Computed values

We ran r2SCAN+rVV10 with HSE06 band edges on the monoclinic Zn3Mo2O9(001)/tetragonal CuInSe2(101) heterojunction and found that its valence band discontinuity ΔE_v (positive if higher in Zn3Mo2O9) is -2.09 eV and its conduction band discontinuity ΔE_c (positive if higher in Zn3Mo2O9) is 1.58 eV.
We ran r2SCAN+rVV10 with HSE06 band edges on the cubic Cu3VS4(110)/cubic Bi2Sn2O7(110) heterojunction and found that its valence band discontinuity ΔE_v (positive if higher in Cu3VS4) is 2.36 eV and its conduction band discontinuity ΔE_c (positive if higher in Cu3VS4) is 0.855 eV.
When the orthorhombic Sb2Se3(101)/monoclinic Cu2GeSe3(010) heterojunction is calculated with r2SCAN+rVV10 with HSE06 band edges, the valence band discontinuity ΔE_v (positive if higher in Sb2Se3) is -0.815 eV and the conduction band discontinuity ΔE_c (positive if higher in Sb2Se3) is 0.0431 eV.
We ran r2SCAN+rVV10 with HSE06 band edges on the trigonal CdAs2O6(10-10)/4H-CdBr2(0001) [4H polytype] heterojunction and found that its valence band discontinuity ΔE_v (positive if higher in CdAs2O6) is -1.95 eV and its conduction band discontinuity ΔE_c (positive if higher in CdAs2O6) is -1.61 eV.
When P21/c HfO2(11-1) on Pm-3m CsPbF3(100) is calculated with r2SCAN+rVV10 with HSE06 band edges, the valence band discontinuity ΔE_v (positive if higher in HfO2) is -1.46 eV and the conduction band discontinuity ΔE_c (positive if higher in HfO2) is 1.44 eV.
We ran r2SCAN+rVV10 with HSE06 band edges on the olivine-type BeAl2O4(101)/hexagonal ZnO(11-20) heterojunction and found that its valence band discontinuity ΔE_v (positive if higher in BeAl2O4) is -1.56 eV and its conduction band discontinuity ΔE_c (positive if higher in BeAl2O4) is 4.33 eV.
When the tetragonal CuGaSe2(110)/B2 TlCl(110) heterojunction is calculated with r2SCAN+rVV10 with HSE06 band edges, the valence band discontinuity ΔE_v (positive if higher in CuGaSe2) is 1.67 eV and the conduction band discontinuity ΔE_c (positive if higher in CuGaSe2) is 0.773 eV.
We ran r2SCAN+rVV10 with HSE06 band edges on the cubic Cs2PbCl6(110)/cubic CuCl(110) heterojunction and found that its valence band discontinuity ΔE_v (positive if higher in Cs2PbCl6) is -0.910 eV and its conduction band discontinuity ΔE_c (positive if higher in Cs2PbCl6) is -0.850 eV.
We ran r2SCAN+rVV10 with HSE06 band edges on the chalcopyrite MgGeAs2(110)/cubic CaO(100) heterojunction and found that its valence band discontinuity ΔE_v (positive if higher in MgGeAs2) is 1.82 eV and its conduction band discontinuity ΔE_c (positive if higher in MgGeAs2) is -1.98 eV.
When the cubic SnF3(111)/rhombohedral Ba3Nb2O8(0001) heterojunction is calculated with r2SCAN+rVV10 with HSE06 band edges, the valence band discontinuity ΔE_v (positive if higher in SnF3) is 0.511 eV and the conduction band discontinuity ΔE_c (positive if higher in SnF3) is -1.71 eV.
When Pnma MoO3(100) on F-43m ZnS(110) is calculated with r2SCAN+rVV10 with HSE06 band edges, the valence band discontinuity ΔE_v (positive if higher in MoO3) is -2.38 eV and the conduction band discontinuity ΔE_c (positive if higher in MoO3) is -2.58 eV.
When the cubic BaS(100)/cubic InP(110) heterojunction is calculated with r2SCAN+rVV10 with HSE06 band edges, the valence band discontinuity ΔE_v (positive if higher in BaS) is -0.885 eV and the conduction band discontinuity ΔE_c (positive if higher in BaS) is 0.799 eV.
When F-43m ZnSe(110) on P-4m2 InGaSb2(100) [zincblende (110)] is calculated with r2SCAN+rVV10 with HSE06 band edges, the valence band discontinuity ΔE_v (positive if higher in ZnSe) is -1.28 eV.
When the tetragonal Na2HgO2(001)/cubic In2O3(100) heterojunction, fit 2 is calculated with r2SCAN+rVV10 with HSE06 band edges, the valence band discontinuity ΔE_v (positive if higher in Na2HgO2) is 1.10 eV and the conduction band discontinuity ΔE_c (positive if higher in Na2HgO2) is 1.29 eV.
We ran r2SCAN+rVV10 with HSE06 band edges on the hexagonal Si3N4(10-10)/tetragonal AuI(001) heterojunction and found that its valence band discontinuity ΔE_v (positive if higher in Si3N4) is -1.36 eV and its conduction band discontinuity ΔE_c (positive if higher in Si3N4) is 2.32 eV.
We ran r2SCAN+rVV10 with HSE06 band edges on the wolframite-type ZnWO4(110)/tetragonal Sr4As2O(001) heterojunction, fit 2 and found that its valence band discontinuity ΔE_v (positive if higher in ZnWO4) is -3.62 eV and its conduction band discontinuity ΔE_c (positive if higher in ZnWO4) is -1.02 eV.
When the orthorhombic SrSnO3(001)/cubic Ge(110) heterojunction, fit 2 is calculated with r2SCAN+rVV10 with HSE06 band edges, the valence band discontinuity ΔE_v (positive if higher in SrSnO3) is -3.56 eV and the conduction band discontinuity ΔE_c (positive if higher in SrSnO3) is -0.659 eV.
We ran r2SCAN+rVV10 with HSE06 band edges on Cmcm MgTi2O5(110) on R-3 MgTiO3(01-12) and found that its valence band discontinuity ΔE_v (positive if higher in MgTi2O5) is -0.242 eV and its conduction band discontinuity ΔE_c (positive if higher in MgTi2O5) is -1.06 eV.
We ran r2SCAN+rVV10 with HSE06 band edges on Cmc21 Bi2GeO5(100) on I-42m Cu2ZnGeS4(001) and found that its valence band discontinuity ΔE_v (positive if higher in Bi2GeO5) is -2.81 eV and its conduction band discontinuity ΔE_c (positive if higher in Bi2GeO5) is -0.944 eV.
We ran r2SCAN+rVV10 with HSE06 band edges on the SnSe(010) [Cmcm]/tetragonal Ba2CaWO6(110) heterojunction and found that its valence band discontinuity ΔE_v (positive if higher in SnSe) is 3.12 eV and its conduction band discontinuity ΔE_c (positive if higher in SnSe) is -0.639 eV.
We ran r2SCAN+rVV10 with HSE06 band edges on the orthorhombic CaTiO3(010)/monoclinic AlGa3N4(010) [wurtzite (11-20)] heterojunction and found that its valence band discontinuity ΔE_v (positive if higher in CaTiO3) is -0.993 eV and its conduction band discontinuity ΔE_c (positive if higher in CaTiO3) is -0.799 eV.
When Pmc21 AlGaN2(100) [wurtzite (11-20)] on I-42d ZnGeP2(100) is calculated with r2SCAN+rVV10 with HSE06 band edges, the valence band discontinuity ΔE_v (positive if higher in AlGaN2) is -1.47 eV and the conduction band discontinuity ΔE_c (positive if higher in AlGaN2) is 1.05 eV.
When the cubic AgBr(100)/cubic BaZrO3(100) heterojunction is calculated with r2SCAN+rVV10 with HSE06 band edges, the valence band discontinuity ΔE_v (positive if higher in AgBr) is 1.92 eV and the conduction band discontinuity ΔE_c (positive if higher in AgBr) is -0.819 eV.
When the tetragonal Rb2HgO2(001)/cubic CsPbBr3(110) heterojunction, fit 2 is calculated with r2SCAN+rVV10 with HSE06 band edges, the valence band discontinuity ΔE_v (positive if higher in Rb2HgO2) is 1.29 eV and the conduction band discontinuity ΔE_c (positive if higher in Rb2HgO2) is 3.66 eV.
We ran r2SCAN+rVV10 with HSE06 band edges on the cubic Li2S(110)/cubic GaN(110) heterojunction and found that its valence band discontinuity ΔE_v (positive if higher in Li2S) is -0.0574 eV and its conduction band discontinuity ΔE_c (positive if higher in Li2S) is 1.26 eV.
When the orthorhombic Zn2SnO4(100) [spinel (110)]/inverse perovskite K3AuO(110) heterojunction is calculated with r2SCAN+rVV10 with HSE06 band edges, the valence band discontinuity ΔE_v (positive if higher in Zn2SnO4) is -1.98 eV and the conduction band discontinuity ΔE_c (positive if higher in Zn2SnO4) is -0.573 eV.
When the orthorhombic inverse perovskite Sr3SiO(010)/rhombohedral BaSiF6(10-10) heterojunction is calculated with r2SCAN+rVV10 with HSE06 band edges, the valence band discontinuity ΔE_v (positive if higher in Sr3SiO) is 7.93 eV and the conduction band discontinuity ΔE_c (positive if higher in Sr3SiO) is -1.71 eV.
We ran r2SCAN+rVV10 with HSE06 band edges on Fm-3m SrF2(110) on Pca21 ZrO2(110) and found that its valence band discontinuity ΔE_v (positive if higher in SrF2) is -2.83 eV and its conduction band discontinuity ΔE_c (positive if higher in SrF2) is 0.744 eV.
We ran r2SCAN+rVV10 with HSE06 band edges on R3m MoS2(0001) on F-43m InP(110), fit 3 and found that its valence band discontinuity ΔE_v (positive if higher in MoS2) is -0.0707 eV and its conduction band discontinuity ΔE_c (positive if higher in MoS2) is -0.0419 eV.
When Imma Ca3GeO(100) on I-42d AgAlTe2(101) is calculated with r2SCAN+rVV10 with HSE06 band edges, the valence band discontinuity ΔE_v (positive if higher in Ca3GeO) is 1.47 eV and the conduction band discontinuity ΔE_c (positive if higher in Ca3GeO) is 0.115 eV.
When the rhombohedral LiRhO2(0001)/anosovite-type Ta3N5(001) heterojunction is calculated with r2SCAN+rVV10 with HSE06 band edges, the valence band discontinuity ΔE_v (positive if higher in LiRhO2) is -0.628 eV and the conduction band discontinuity ΔE_c (positive if higher in LiRhO2) is 0.519 eV.
We ran r2SCAN+rVV10 with HSE06 band edges on the monoclinic ZrSe3(001)/tetragonal CuInS2(110) heterojunction and found that its valence band discontinuity ΔE_v (positive if higher in ZrSe3) is -0.306 eV and its conduction band discontinuity ΔE_c (positive if higher in ZrSe3) is -0.548 eV.